DFT results

Q: What does r2SCAN meta-GGA give for an In atom (bonded to 6 O; 3.36 Å from the defect) at an O vacancy holding one H (charge +1; as H on metal; the missing O was bonded to 2 In and 2 Zn; nearest metals Zn at 1.9 Å, In at 2.3 Å, Zn at 2.6 Å, In at 2.7 Å and Zn at 3.1 Å) in a-In-Zn-O (cation ratio In:Zn = 1:2) (remark: such values missed their lab check, which had only other elements; a learned potential made the glass)?
A: The C_Q(¹¹⁵In) is 166 MHz and the ηQ is 0.66.

Task: estimate the LAK on r²SCAN geometries result for an In atom (bonded to 5 O; 3.63 Å from the defect) at an O vacancy holding one H (charge +1; as H on metal; the missing O was bonded to 4 In; nearest metals In at 2.1 Å, In at 2.3 Å, In at 2.5 Å, In at 2.6 Å and Ga at 3.3 Å) in amorphous In-Ga-Zn oxide (In:Ga:Zn = 4:1:1) (remark: such values missed their lab check, which had only other elements; a learned potential made the glass; the sign means little, as η is near 1).
Answer: C_Q(¹¹⁵In) 200 MHz

Task: estimate the r2SCAN meta-GGA result for an In atom (bonded to 6 O; 3.76 Å from the defect) at an O vacancy with one H 2.6 Å away (charge -1; as H on metal; the missing O was bonded to 3 In and 1 Ga; the metals nearest to the vacant site are In at 1.7 Å, Ga at 2.2 Å, In at 2.2 Å, Ga at 2.5 Å and Ga at 3.5 Å) in a-In-Ga-O (cation ratio In:Ga = 2:1) (remark: such values missed their lab check, which had only other elements; a learned potential made the glass; metals trap two of the electrons, and in HSE06 such forms are almost never as stable as charge +1).
Answer: C_Q(¹¹⁵In) 64 MHz and ηQ 0.71

Q: What does LAK on r²SCAN geometries give for an In atom (bonded to 4 O; to 5 O without the defect; 2.48 Å from the defect) at an O vacancy (charge +2; the missing O was bonded to 1 In and 3 Zn; nearest metals Zn at 2.0 Å, Zn at 2.5 Å, In at 2.5 Å, Zn at 2.9 Å and Zn at 3.2 Å) in amorphous InGaZnO4 of low density (4.75 g/cm³) (remark: such values missed their lab check, which had only other elements; a learned potential made the glass)?
A: The C_Q(¹¹⁵In) is 238 MHz.

Task: estimate the LAK on r²SCAN geometries result for an In atom (bonded to 6 O at 2.13 to 2.29 Å) in amorphous phase of In-Ga-Zn-O with 3:2:1 cation stoichiometry (defect-free, quenched sample 5) (remark: such values missed their lab check, which had only other elements; a learned potential made the glass).
Answer: C_Q(¹¹⁵In) -173 MHz

Q: What does HSE06 on r²SCAN geometries give for an In atom (bonded to 6 O; 3.58 Å from the defect) at an O vacancy with one H 3.7 Å away (charge -1; as H on metal; the missing O was bonded to 1 In and 2 Zn; the metals nearest to the vacant site are Zn at 1.7 Å, In at 1.8 Å, Zn at 1.8 Å, Zn at 3.0 Å and In at 3.4 Å) in a-In-Zn-O (cation ratio In:Zn = 2:1) (remark: such values missed their lab check, which had only other elements; a learned potential made the glass; it may ionize in a larger cell; metals trap two of the electrons, and in HSE06 such forms are almost never as stable as charge +1)?
A: The C_Q(¹¹⁵In) is -159 MHz.

Task: estimate the r²SCAN with semicore states result for an In atom (bonded to 5 O at 2.05 to 2.26 Å) in amorphous phase of In-Ga-Zn-O with 2:1:3 cation stoichiometry (defect-free, quenched sample 6) (remark: such values missed their lab check, which had only other elements; a learned potential made the glass).
Answer: C_Q(¹¹⁵In) -395 MHz

Task: estimate the r2SCAN meta-GGA result for an In atom (bonded to 6 O; 3.88 Å from the defect) at an O vacancy holding two H (charge +2; as one H on metal and a hydroxyl; the missing O was bonded to 2 Ga and 1 Zn; nearest metals Ga at 1.8 Å, Zn at 1.9 Å, Ga at 2.8 Å, Ga at 3.2 Å and In at 3.5 Å) in amorphous phase of In-Ga-Zn-O with 10:1:1 cation stoichiometry (remark: such values missed their lab check, which had only other elements; a learned potential made the glass).
Answer: C_Q(¹¹⁵In) -156 MHz and ηQ 0.75